DFT (r2SCAN) run on MnCaF6 (space group P312) finished: volume per atom = 13.5 Å³/atom
r2SCAN+SOC run on TlAg2 (space group Cmcm) finished: density of states within about 0.2 eV of the Fermi energy = 0.278 states/eV per atom
MVS run on D022 VAl3 (space group I4/mmm), +1% biaxial strain in the (110) plane finished: density of states within about 0.2 eV of the Fermi energy = 0.236 states/eV per atom, mean Fermi velocity ⟨vF⟩ = 2.237 10⁵ m/s
DFT (r2SCAN) run on Ir4PtNi (space group Pm) finished: theoretical bandgap energy = 0.00 eV
MACE-MPA-0 (machine-learned potential) run on half-Heusler BiNiEr finished: volume per atom = 22.5 Å³/atom
M06-SX run on VTe5 (space group Cmcm) finished: largest atomic spin magnetic moment = 1.917 Bohr magnetons
DFT (PBEsol) run on AgCa4O5 (space group I4/m) finished: density of states within about 0.2 eV of the Fermi energy = 0.492 states/eV per atom
DFT (r2SCAN) run on Ni8Ge (space group I4/mmm) finished: density of states within about 0.2 eV of the Fermi energy = 0.979 states/eV per atom, spin polarization near the Fermi level = -58.66 %, largest atomic spin magnetic moment = 0.563 Bohr magnetons